First-principles data

* Si-I, Zn–Cu complex (Zn_Si–Cu_i), charge 0, spin 1/2, about Cs symmetry, nucleus: Si with 4 Si at 2.36 to 2.37 Å, 2.36 Å from the atom with the most spin, mean of 2 alike: r2SCAN on HSE06 geometries integrated spin magnetization in the atom's Voronoi volume 0.028 electrons
* quartz (SiO2) (space group P3221, No. 154), C–C complex (C_Si–C_Si), charge +1, spin 1/2, about C1 symmetry, nucleus: Si with 4 O at 1.61 Å, 3.53 Å from the atom with the most spin: DD-PBE0 on HSE06 geometries integrated spin magnetization in the atom's Voronoi volume 0.000 electrons